DFT results

- tetragonal Y$_2$Pt$_3$CuGa$_4$ (space group P$\bar{4}$m2): DFT (r2SCAN) Re(ε) at 633 nm -9.2, imaginary dielectric function ε$_2$(633 nm) 11
- trigonal Mg$_2$NbRh$_3$ (space group P$\bar{3}$m1): DFT (r2SCAN) unsigned quadrupole coupling constant (QCC) of Nb 17.8 MHz, highest-frequency Nb NQR line 2.97 MHz
- tetragonal CrSnRuO$_6$ (space group P4$_2$nm): r²SCAN+U principal component of the electric field gradient at the chromium site -1.53 ×10²¹ V/m², EFG asymmetry parameter η at the Cr site 0.49, unsigned quadrupole coupling constant (QCC) of Cr 5.54 MHz, highest-frequency Cr NQR line 2.88 MHz, principal component of the electric field gradient at the tin site 4.36 ×10²¹ V/m², EFG asymmetry parameter η at the Sn site 0.96
- cubic HfRhPdCu (space group F$\bar{4}$3m): DFT (r2SCAN) mean atoms-in-molecules (AIM) charge on Hf 1.77 e, mean atoms-in-molecules (AIM) charge on Rh -0.94 e, mean atoms-in-molecules (AIM) charge on Pd -0.81 e, mean atoms-in-molecules (AIM) charge on Cu -0.02 e